First-principles data

WNi3 (I4/mmm, no. 139) by GAM → c13 172.6 GPa, c33 336.2 GPa, c44 176.4 GPa, VRH Poisson's ratio 0.291, longitudinal acoustic velocity (polycrystalline average) 5.484 km s⁻¹, shear sound speed (polycrystalline) 2.977 km s⁻¹
SrMgZn3 (I-4m2, no. 119) by PET-MAD-S 1.6 (machine-learned potential) → formation energy from the elements -0.22 eV atom⁻¹
TiAlC2 (P4/mmm, no. 123) by DFT (PBEsol) → c13 128.6 GPa, c33 390.6 GPa, c44 80.92 GPa, intraband plasma frequency ωp (isotropic average) 5.518 eV, ħω_p,ab 5.401 eV, bare c-axis plasma frequency ωp,c 5.744 eV
Pb3SnTe4 (C2/m, no. 12) by hybrid DFT (HSE06) → calculated band gap 0.87 eV
Nb2VWAl2 (C2/m, no. 12) by N12 → calculated band gap 0.00 eV
Cd4ZnSe2Te3 (Imm2, no. 44) by DFT (PBEsol) → formation energy from the elements -0.45 eV atom⁻¹
scandium oxide (C2/m, no. 12) by DFT-LDA → minimum optical phonon frequency ω_min at the Γ point (imaginary modes negative) 106.9 1/cm
Mg2Si2PSbAs2 (C2, no. 5), +3% (001) biaxial strain by vdW-DF3-opt1 → energy difference ΔE with respect to the unstrained lattice 12.99 meV atom⁻¹, average in-plane stress (tensile positive) 2.909 GPa